Computed values

SrPbTi2O6 (Pmm2, No. 25) was studied in MACE-MPA-0 (machine-learned potential), where its V/N equals 14.1 A^3/atom.
ordered Hf0.5Zr0.5Si (Pmc21, No. 26) was studied in GGA-PBE, where its average DOS within approximately ±0.2 eV of the Fermi level equals 0.251 states/eV per atom.
Within PBE+D3(BJ), ordered In0.25Ga0.75Se (P3m1, No. 156) (under biaxial strain of -1.5% in the (0001) plane) is found to have a unit-cell parameter a of 3.775 Å, a unit-cell edge length c of 16.21 Å, a density of 5.311 g/cc, a mean nearest-neighbour distance of 2.502 Å, a shortest Ga–neighbor distance in the first coordination shell of 2.444 Å and a maximum distance from Ga to its first-shell neighbors of 2.616 Å.
VW3 (Cmmm, No. 65) (+2.4% (010) biaxial strain, out-of-plane dimension fixed) was studied in GGA-PBEsol, where its average DOS within approximately ±0.2 eV of the Fermi level equals 0.506 states/eV per atom, its average electron speed at the Fermi level equals 5.714 10⁵ m/s, its total energy per atom referenced to zero strain equals 33.14 meV atom⁻¹ and its average in-plane stress (tensile positive) equals 13.92 GPa.